Computed values

r2SCAN meta-GGA run on NaCl-type ThGe, (100)-oriented surface finished: surface energy = 0.94 J/m2
r²SCAN+rVV10 run on MgGa2SiAs4 (space group P2221) finished: density = 4.46 g/cm³, energy above competing phases = 34 meV/atom, cohesive energy = 3.51 eV/atom
Boltzmann equation in r²SCAN+U run on SrPb3Cu8O8 (space group P-1), temperature: 300 finished: mean lattice thermal conductivity in r2SCAN+U at 300 K = 1.42 W/(m K), lattice thermal conductivity in its worst direction at 300 K by the Boltzmann equation in r2SCAN+U = 1.22 W/(m K), ratio of the best direction's lattice thermal conductivity to the worst's at 300 K by the Boltzmann equation in r2SCAN+U = 1.42, mean width of the phonons, as a share of their frequency, at 300 K by the Boltzmann equation in r2SCAN+U = 2.98 %, share of the lattice thermal conductivity that is tunnelling between modes at 300 K by the Boltzmann equation in r2SCAN+U = 22.53 %
HSE06 hybrid DFT run on BeGaAsTe (space group P3m1), carriers: electrons finished: least vertical distance from the electrons' band to the next, near its edge, in HSE06, up to 5 eV = 0.59 eV